Computed values

At the DFT-r2SCAN level, monoclinic PdPtF5 (C2/c) shows a 4d orbital population per Pd atom (occupied states) of 8.1, an occupied Pd 4d band center relative to the Fermi level of -2.74 eV, a 5d orbital population per Pt atom (occupied states) of 7.9, an occupied Pt 5d band center relative to the Fermi level of -3.29 eV, a 2p orbital population per F atom (occupied states) of 5.5 and an occupied F 2p band center relative to the Fermi level of -4.70 eV. According to r2SCAN+U, rhombohedral RaNi4O8 (R-3m) has a 3d orbital population per Ni atom (occupied states) of 8.0, a VBM-referenced center of mass of the occupied Ni 3d partial DOS of -4.17 eV, a 2p orbital population per O atom (occupied states) of 4.9 and a VBM-referenced center of mass of the occupied O 2p partial DOS of -3.85 eV. According to DFT-r2SCAN, monoclinic Mg2In6Sn (C2/m) has a 5p orbital population per Sn atom (occupied states) of 3.0 and an occupied Sn 5p band center relative to the Fermi level of -2.64 eV. At the DFT-r2SCAN level, monoclinic SrLa3Cu4O10 (Pm) shows a 2p orbital population per O atom (occupied states) of 5.0 and an occupied O 2p band center relative to the Fermi level of -3.37 eV. According to r2SCAN+rVV10, monoclinic Eu2(C4O4)2(C2O4)·4H2O (P21/c) has a 5d orbital population per Eu atom (occupied states) of 1.1, a VBM-referenced center of mass of the occupied Eu 5d partial DOS of -5.04 eV, a 4f orbital population per Eu atom (occupied states) of 6.3, a VBM-referenced center of mass of the occupied Eu 4f partial DOS of -1.03 eV, a 1s orbital population per H atom (occupied states) of 0.4 and a VBM-referenced center of mass of the occupied H 1s partial DOS of -7.78 eV. According to DFT-r2SCAN, cubic Ac2SeO6 (Fm-3m) has a 2p orbital population per O atom (occupied states) of 4.7 and a VBM-referenced center of mass of the occupied O 2p partial DOS of -1.86 eV. At the r2SCAN+U level, monoclinic Ba3NbV2O9 (Cm) shows a 5p orbital population per Ba atom (occupied states) of 5.9, a VBM-referenced center of mass of the occupied Ba 5p partial DOS of -11.53 eV, a 4d orbital population per Nb atom (occupied states) of 2.6, a VBM-referenced center of mass of the occupied Nb 4d partial DOS of -4.83 eV, a 3d orbital population per V atom (occupied states) of 3.1 and a VBM-referenced center of mass of the occupied V 3d partial DOS of -2.92 eV. According to DFT-r2SCAN, AgZn3 (Cmcm) has a 4d orbital population per Ag atom (occupied states) of 9.9, an occupied Ag 4d band center relative to the Fermi level of -5.53 eV, a 3d orbital population per Zn atom (occupied states) of 10 and an occupied Zn 3d band center relative to the Fermi level of -7.88 eV. According to DFT-r2SCAN, hexagonal Nb2SiC (P63/mmc) has a 4d orbital population per Nb atom (occupied states) of 4.2, an occupied Nb 4d band center relative to the Fermi level of -3.44 eV, a 3p orbital population per Si atom (occupied states) of 2.7, an occupied Si 3p band center relative to the Fermi level of -3.29 eV, a 2p orbital population per C atom (occupied states) of 3.1 and an occupied C 2p band center relative to the Fermi level of -4.62 eV. At the DFT-r2SCAN level, cubic Hf2CrIr (Fm-3m) shows a 5d orbital population per Hf atom (occupied states) of 3.0, an occupied Hf 5d band center relative to the Fermi level of -2.66 eV, a 3d orbital population per Cr atom (occupied states) of 5.2, an occupied Cr 3d band center relative to the Fermi level of -1.38 eV, a 5d orbital population per Ir atom (occupied states) of 7.8 and an occupied Ir 5d band center relative to the Fermi level of -3.73 eV. According to DFT-r2SCAN, La4Cd3Tl (R-3m) has a 5d orbital population per La atom (occupied states) of 2.4, an occupied La 5d band center relative to the Fermi level of -1.42 eV, a 4f orbital population per La atom (occupied states) of 0.1, an occupied La 4f band center relative to the Fermi level of -0.88 eV, a 4d orbital population per Cd atom (occupied states) of 9.9 and an occupied Cd 4d band center relative to the Fermi level of -8.91 eV. According to DFT-r2SCAN, rhombohedral Rb2Pb(CO3)2 (R-3m) has a 2p orbital population per C atom (occupied states) of 1.4, a VBM-referenced center of mass of the occupied C 2p partial DOS of -5.85 eV, a 2p orbital population per O atom (occupied states) of 4.8 and a VBM-referenced center of mass of the occupied O 2p partial DOS of -2.99 eV. According to DFT-r2SCAN, orthorhombic CaTiN2 (Pmmn) has a 3d orbital population per Ti atom (occupied states) of 2.3, a VBM-referenced center of mass of the occupied Ti 3d partial DOS of -2.98 eV, a 2p orbital population per N atom (occupied states) of 4.4 and a VBM-referenced center of mass of the occupied N 2p partial DOS of -2.36 eV. At the DFT-r2SCAN level, rhombohedral SrCuF6 (R-3m) shows a 3d orbital population per Cu atom (occupied states) of 8.6, an occupied Cu 3d band center relative to the Fermi level of -4.38 eV, a 2p orbital population per F atom (occupied states) of 5.6 and an occupied F 2p band center relative to the Fermi level of -2.31 eV. According to r2SCAN+rVV10, tetragonal Tl2ReCl5F (I4mm) has a 3p orbital population per Cl atom (occupied states) of 5.3, a VBM-referenced center of mass of the occupied Cl 3p partial DOS of -3.18 eV, a 2p orbital population per F atom (occupied states) of 5.5 and a VBM-referenced center of mass of the occupied F 2p partial DOS of -4.53 eV. At the DFT-r2SCAN level, TaRh9Sn2 (P4/mmm) shows a 5d orbital population per Ta atom (occupied states) of 3.7, an occupied Ta 5d band center relative to the Fermi level of -3.16 eV, a 4d orbital population per Rh atom (occupied states) of 8.3, an occupied Rh 4d band center relative to the Fermi level of -2.61 eV, a 5s orbital population per Sn atom (occupied states) of 1.3 and an occupied Sn 5s band center relative to the Fermi level of -8.08 eV. According to r2SCAN+rVV10, RbCdRuBr6 (C2) has a 4p orbital population per Br atom (occupied states) of 5.5 and a VBM-referenced center of mass of the occupied Br 4p partial DOS of -2.73 eV. At the DFT-r2SCAN level, rhombohedral Mg2Hf2Rh3 (R-3m) shows a 5d orbital population per Hf atom (occupied states) of 3.0, an occupied Hf 5d band center relative to the Fermi level of -2.77 eV, a 4d orbital population per Rh atom (occupied states) of 8.5 and an occupied Rh 4d band center relative to the Fermi level of -2.77 eV. At the DFT-r2SCAN level, orthorhombic BaO3 (Aea2) shows a 5p orbital population per Ba atom (occupied states) of 5.9, a VBM-referenced center of mass of the occupied Ba 5p partial DOS of -11.54 eV, a 2p orbital population per O atom (occupied states) of 4.4 and a VBM-referenced center of mass of the occupied O 2p partial DOS of -3.85 eV. According to DFT-r2SCAN, orthorhombic Y3RuSi2 (Pnma) has a 4d orbital population per Y atom (occupied states) of 2.0, an occupied Y 4d band center relative to the Fermi level of -1.97 eV, a 4d orbital population per Ru atom (occupied states) of 7.5, an occupied Ru 4d band center relative to the Fermi level of -2.24 eV, a 3p orbital population per Si atom (occupied states) of 3.1 and an occupied Si 3p band center relative to the Fermi level of -2.33 eV. At the r2SCAN+rVV10 level, orthorhombic C3H10Cl2N2Pd (Pbcm) shows a 2p orbital population per C atom (occupied states) of 2.9, a VBM-referenced center of mass of the occupied C 2p partial DOS of -5.68 eV, a 3p orbital population per Cl atom (occupied states) of 5.5 and a VBM-referenced center of mass of the occupied Cl 3p partial DOS of -2.70 eV. At the DFT-r2SCAN level, orthorhombic HfTaMo14 (Cmmm) shows a 5d orbital population per Hf atom (occupied states) of 3.1, an occupied Hf 5d band center relative to the Fermi level of -2.31 eV, a 5d orbital population per Ta atom (occupied states) of 3.9, an occupied Ta 5d band center relative to the Fermi level of -2.46 eV, a 4d orbital population per Mo atom (occupied states) of 5.2 and an occupied Mo 4d band center relative to the Fermi level of -2.72 eV. According to DFT-r2SCAN, tetragonal lanthanum oxide fluoride has a 5d orbital population per La atom (occupied states) of 1.1, a VBM-referenced center of mass of the occupied La 5d partial DOS of -2.16 eV, a 4f orbital population per La atom (occupied states) of 0.2, a VBM-referenced center of mass of the occupied La 4f partial DOS of -1.17 eV, a 2p orbital population per O atom (occupied states) of 4.7 and a VBM-referenced center of mass of the occupied O 2p partial DOS of -1.02 eV. According to DFT-r2SCAN, orthorhombic SrFePdAl5 (Imm2) has a 3d orbital population per Fe atom (occupied states) of 6.9, an occupied Fe 3d band center relative to the Fermi level of -2.40 eV, a 4d orbital population per Pd atom (occupied states) of 9.4, an occupied Pd 4d band center relative to the Fermi level of -4.30 eV, a 3p orbital population per Al atom (occupied states) of 2.3 and an occupied Al 3p band center relative to the Fermi level of -3.19 eV. At the DFT-r2SCAN level, Ho3Mn3Ga2Si (P-62m) shows a 4p orbital population per Ga atom (occupied states) of 2.7, an occupied Ga 4p band center relative to the Fermi level of -1.75 eV, a 3p orbital population per Si atom (occupied states) of 3.5 and an occupied Si 3p band center relative to the Fermi level of -3.04 eV. At the r2SCAN+rVV10 level, triclinic C6H2O2Cl4·3H2O (P-1) shows a 3p orbital population per Cl atom (occupied states) of 5.0 and a VBM-referenced center of mass of the occupied Cl 3p partial DOS of -3.94 eV. According to DFT-r2SCAN, tetragonal MgCu8 (I4/mmm) has a 3d orbital population per Cu atom (occupied states) of 9.8 and an occupied Cu 3d band center relative to the Fermi level of -3.10 eV. According to r2SCAN+rVV10, monoclinic Cs2SnTeSe2 (C2/m) has a 5p orbital population per Cs atom (occupied states) of 6.0, a VBM-referenced center of mass of the occupied Cs 5p partial DOS of -7.88 eV, a 5s orbital population per Sn atom (occupied states) of 1.3, a VBM-referenced center of mass of the occupied Sn 5s partial DOS of -7.56 eV, a 5p orbital population per Sn atom (occupied states) of 2.1 and a 5s orbital population per Te atom (occupied states) of 1.8. According to DFT-r2SCAN, orthorhombic Sc3Rh2Ge3 (Cmcm) has a 3d orbital population per Sc atom (occupied states) of 1.8, an occupied Sc 3d band center relative to the Fermi level of -2.03 eV, a 4d orbital population per Rh atom (occupied states) of 8.4, an occupied Rh 4d band center relative to the Fermi level of -2.87 eV, a 4s orbital population per Ge atom (occupied states) of 1.4 and an occupied Ge 4s band center relative to the Fermi level of -9.19 eV. At the DFT-r2SCAN level, orthorhombic La4CoPt3 (Pmm2) shows a 5d orbital population per La atom (occupied states) of 2.2, an occupied La 5d band center relative to the Fermi level of -2.42 eV, a 4f orbital population per La atom (occupied states) of 0.2, an occupied La 4f band center relative to the Fermi level of -2.13 eV, a 5d orbital population per Pt atom (occupied states) of 8.9 and an occupied Pt 5d band center relative to the Fermi level of -3.41 eV. According to DFT-r2SCAN, rhombohedral SrBi2ScO6 (R3) has a 2p orbital population per O atom (occupied states) of 5.0 and an occupied O 2p band center relative to the Fermi level of -3.01 eV. At the r2SCAN+rVV10 level, triclinic (CNS3Br)(AsF6) (P-1) shows a 2p orbital population per C atom (occupied states) of 2.1, a VBM-referenced center of mass of the occupied C 2p partial DOS of -5.82 eV, a 4s orbital population per As atom (occupied states) of 0.6, a VBM-referenced center of mass of the occupied As 4s partial DOS of -11.34 eV, a 4p orbital population per As atom (occupied states) of 0.9 and a VBM-referenced center of mass of the occupied As 4p partial DOS of -7.58 eV.